| Compound | System | Functional | Remark | Result |
|---|---|---|---|---|
| silver-doped Hf0.5Zr0.5O2 in the polar Pca2_1 phase, Ag on 6.25% of cation sites with compensating V_O on 4.69% of O sites | stress-free, Hf15Zr15Ag2O61 SQS supercell, one configuration | LDA | not checked against measurements | Hill bulk modulus 201 GPa; Hill shear modulus 85 GPa |
| Si(100)-(2×1), with one OH and one H on each dimer, and every OH on the same side of the row | O atom (in a molecule with no bond to the surface; bonded to H and C; donating an H bond to O) of intact adsorbed CF3COOH, coverage 0.85 per nm² | HSE06 ΔSCF on r2SCAN+rVV10 geometries | not checked against measurements; the surface is metastable, as it has a lower form; at best metastable, as a reacted form is lower; less sure, as electrons probably drifted into a level that the hole pulls down | core-level O 1s binding-energy shift (relative to O bonded to H and C in gaseous CF3COOH) -2.72 eV |
| Si segregated at the Σ9 (221)[1-10] symmetric tilt grain boundary in bcc W | 0.90 nm² per solute atom | RPBE | only its sign in r2SCAN was checked against measurements | Rice-Wang change in the work of separation per solute atom (negative if embrittling) (solute at its most stable site on either fracture surface) -0.32 eV |
| the reaction RhCl(CO)2* → RhCl(CO)* + CO* on Rh(111) precovered with 5.0 C2H5 per nm² | 1.01 nm² cell | harmonic transition-state theory on rev-vdW-DF2 | this method missed its lab check on clean surfaces' barriers; the layer rearranges into a higher form than its reference, and a lower one may exist; the saddle has no imaginary mode on a rigid slab; may be too fast, as any rise to the separated fragments isn't counted | log10 of the forward rate constant in s⁻¹ (200 °C) 12.2; log10 of the forward rate constant in s⁻¹ (300 °C) 12.3; log10 of the forward rate constant in s⁻¹ (400 °C) 12.3 |